Simulation summary

oxygen vacancy (V_O) close to the interface between amorphous Al2O3 and amorphous SiO2 (4.1 Å deep in the a-Al2O3 layer measured from interface 2, bonded to 3 Al) was studied in HISS (remark: one site in one model; a metastable level in HSE06; includes a wider rearrangement of the stack; the carrier is trapped on other atoms nearby; not converged with the cell's size; an unsure charge correction; a lower structure may be missing; the same calculation in HSE06 missed its lab check), where its ε(+2/+1) − E_VBM, a-Al2O3 equals 5.32 eV.
interstitial H near the interface of amorphous Al2O3 on amorphous InGa3Zn2O8 (2.4 Å into the amorphous Al2O3 from interface 2, bonded to 1 O at charge +1, bonded to 2 Al at charge -1) was studied in DFT-HSE06 (remark: one site in one model; one charge is only metastable; this method missed its lab check), where its ε(+1/-1) − E_VBM, a-Al2O3 equals 3.74 eV and its trap depth below the conduction band of amorphous Al2O3, +1/-1 transition equals 1.70 eV.